{"compound": "BiSbSeTe2", "space_group": "Pm", "method": "DFT-LDA", "remark": "doubtful: it includes the strain energy of another functional's geometry", "formation enthalpy [eV atom⁻¹]": -0.2}
{"compound": "Ge(110) surface", "system": "10.2 Å film, hydrogen-capped", "method": "DFT (PBE)", "conduction band minimum below the vacuum level [eV]": 3.8}
{"compound": "α-cristobalite SiO2", "space_group": "P41212", "system": "neutral F interstitial, 24-atom cell", "method": "PW91", "computed largest energy gap near the Fermi level [eV]": 5.501, "computed E_LUMO − E_HOMO [eV]": 0.324, "experiment": "undoped SiO2 (phase not stated): band gap = 9.0 eV (300 K)"}
{"compound": "Nb6AlIn", "space_group": "Pm-3", "method": "DFT (PBE)", "electronic density of states near the Fermi level (within about 0.4 eV) [states/eV per atom]": 1.252}
{"compound": "MnIrSi(010) surface", "space_group": "Pnma", "system": "3.9 Å film", "method": "DFT (PBE)", "mean nearest-neighbour (NN) spacing [Å]": 2.445, "slab thickness d between the centres of the outermost atoms [Å]": 2.399, "shortest interatomic distance d_min [Å]": 2.372}
{"compound": "Ru3Ga4", "space_group": "C2/m", "system": "(001) surface, 4.8 Å film", "method": "r2SCAN meta-GGA", "workfunction [eV]": 4.2}
{"compound": "HgZn3Te4", "space_group": "Amm2", "method": "DFT (PBEsol)", "lattice constant a [Å]": 4.369, "unit cell dimension b [Å]": 8.742, "unit-cell edge length c [Å]": 12.37}
{"compound": "fluorite-type CoSi2", "space_group": "Fm-3m", "system": "(110) surface, 5.6 Å film", "method": "DFT (PBEsol)", "mean nearest-neighbour (NN) spacing [Å]": 2.278, "slab thickness d between the centres of the outermost atoms [Å]": 3.776, "shortest interatomic distance d_min [Å]": 2.263}